Cu(100) (clean surface), ordered monolayer of the thiol C6H5F9S (R-SH → RS* + ½ H2, R = 1H,1H,2H,2H-perfluorohexyl), 3.16 molecules per nm², 1 per cell / optB88-vdW on rev-vdW-DF2 geometries (remark: this kind of calculation missed its lab check; without the metal adatoms that real thiolates bind; such changes were mostly too negative; noisy by about 0.05 eV) / WF shift vs. uncoated substrate 0.11 eV
excess Cu atom in non-crystalline Ta36Si14N50, relaxed from the largest voids, mean over sites / RPBE on r2SCAN geometries (remark: the same calculation in r2SCAN missed its lab check; a learned potential made the glass; other atoms move most in some hops; some hops end in hardly any well; the glass settled further at some sites; an estimate, as the glass settled further at some sites; single hops understate the barrier to diffusion) / E_sol at the TS of the minimum-barrier hop (vs. bulk Cu) 1.77 eV
cubic zinc(II) sulfide, vacancy–Al defect pair (v_S–Al_Zn), in its lowest form at each charge / r2SCAN (remark: not checked against measurements) / P_min (q = -1, E_F at VBM), lowest principal value of the elastic dipole tensor P_ij (P > 0 for expansion) -12.3 eV / intermediate principal value of the elastic dipole tensor (positive = expansive) for charge state -1, Fermi level at the VBM -11.9 eV / most positive principal value of the elastic dipole tensor for charge state -1, Fermi level pinned at the VBM (positive for an expansive defect) -3.1 eV
H2 on Mo(110) with 1.8 preadsorbed CH2CHCHCH2 per nm², 1.12 nm² cell / optB88-vdW//rev-vdW-DF2 (remark: the same calculation in rev-vdW-DF2 missed its lab check on clean surfaces; the layer has a lower arrangement that the search missed) / chemisorption or physisorption energy (negative if bound) -0.41 eV
HCOOH(a) → COOH(a) + H(a) on the Ru(0001) surface with a preadsorbed fluorine density of 11.8 atoms/nm², 1.02 nm² cell / optB88-vdW//rev-vdW-DF2 (remark: the same calculation in rev-vdW-DF2 missed its lab check on clean surfaces' barriers) / forward activation barrier from the adsorbed reactant 1.72 eV / reverse reaction barrier with respect to separately adsorbed products 0.52 eV / E_TS(covered) − E_TS(clean), both relative to the gas phase 0.83 eV
zinc-blende GaP [F-43m], Cd on Ga's site next to Cd on Ga's site, charge -1, spin 1/2, about C2v symmetry, nucleus: P with 4 Ga at 2.36 to 2.37 Å, 7.72 Å from the atom with the most spin, mean of 2 alike / HSE06 / Voronoi spin population of the atom 0.026 electrons / N_s↑ − N_s↓ in the atom's PAW sphere 0.001 electrons / net p-electron spin within the atom's projector augmented-wave sphere 0.017 electrons
ligand redistribution TaH2Br3(g) + SiH4(g) → TaH3Br2(g) + SiH3Br(g) / CCSD(T)//ωB97X-D3(BJ) (remark: not checked against measurements) / reaction enthalpy ΔH_r (298 K) 70.7 kJ mol⁻¹
titanium trialuminide (TiAl3) [I4/mmm, no. 139], Cr dissolved, rich limits set by the pure elements or spontaneous vacancies, ignoring other compounds / PBEsol on r2SCAN geometries (remark: the same calculation in r2SCAN missed its lab check; this route is in doubt) / Q (V_Al mechanism, equilibrium, Ti-rich, from the most stable site) 2.70 eV / equilibrium E_a for Al-vacancy-assisted diffusion from the ground-state site, Al-rich 5.26 eV